Computed values

At the PBE+D3(BJ) level, a (100)-oriented orthorhombic InAl2PAs2 surface [Imm2] (slab thickness = 4.1 Å) (remark: doubtful: it includes the strain energy of another functional's geometry) shows a surface energy per unit area of 0.75 J m⁻².

At the PW91 level, a (11-20)-oriented rhombohedral KNaI2 surface [R-3m] (slab thickness = 9.4 Å) (remark: doubtful: it includes the strain energy of another functional's geometry) shows a surface energy per unit area of 0.20 J m⁻².